[r²SCAN] low-density a-InGaZnO4 model with ρ = 5.24 g·cm⁻³, O atom (bonded to 1 In, 1 Ga and 1 Zn; 2.82 Å from the defect) at an O vacancy (charge +2; the missing O was bonded to 1 In, 1 Ga and 1 Zn; nearest metals In at 2.5 Å, Zn at 2.7 Å, Ga at 2.8 Å, Zn at 3.0 Å and In at 3.1 Å) (remark: not checked against measurements; a learned potential made the glass; without the cell's charged background, about 0.2 eV higher per unit of positive charge; with the core hole its sign may differ): initial-state ΔBE(O 1s) vs. the O mean in the defect-free film = 0.22 eV, initial-state O 1s core-level shift (CLS) from the same atom's binding energy in the pristine structure = 0.25 eV